formula  space group  system  theory  remark  result
SiGe (F-43m) with Al on 0.926% of the Si sites (2.2×10²⁰ cm⁻³)  -  ordered alloy, periodic array of neutral dopants, at the undoped r2SCAN lattice, no spin-orbit coupling  TASK on r2SCAN geometries  the same calculation in HSE06 missed its lab check  computed change in the band gap (undoped host with as many holes in jellium) 0.005 eV; optical effective mass (undoped host with as many holes in jellium) 0.264 m_e; unscreened plasma energy (undoped host with as many holes in jellium) 1.06 eV
amorphous SiN:H network in which H makes up 20% of the atoms (Si44N62H26 cell)  -  reaction Si-H + H2S → Si-SH + H2 of one molecule with one Si-H bond, single site chosen for low TS energy, bond length: 1.47 Å, attacked Si coordination: 1 H + 3 N, leaving H coordination: 1 Si  r2SCAN on r2SCAN+rVV10 geometries  barely checked against measurements; the glass is a bond-switching model; other bonds change too; probably about 0.2 eV too low, to judge by coupled cluster on molecules  transition-state energy (relative to the free gas and the empty glass) 1.69 eV; activation barrier (from the molecule's lowest state beside the bond) 2.09 eV
PtSi (platinum silicide)  Pnma  random substitution of platinum by silicon, 6% of Pt sites, equivalent to 3.0 per 100 total lattice sites  LDA on PBEsol geometries  the perfect host distorts too; many defects may have changed form on relaxing  density of states at the Fermi level 0.27 states/(eV atom)
amorphous In-Ga-Zn-O (In:Ga:Zn = 2:1:1)  -  O atom (neighbours Ga at 1.92 Å (which has 5 O), In at 2.22 Å (6 O), In at 2.32 Å (6 O), In at 2.39 Å (5 O); 2.55 Å from the defect) at interstitial H (charge 0; as H on metal; nearest metals Ga at 1.9 Å, Zn at 2.6 Å, Ga at 2.7 Å, Ga at 2.8 Å and In at 2.9 Å)  LAK on r2SCAN geometries  a learned potential made the glass; this form is never the stable one in HSE06  isotropic ¹⁷O hyperfine coupling -11.4 MHz; principal ¹⁷O hyperfine value (smallest in size) -5.0 MHz; principal ¹⁷O hyperfine value (middle in size) -5.2 MHz; principal ¹⁷O hyperfine value (largest in size) -24.0 MHz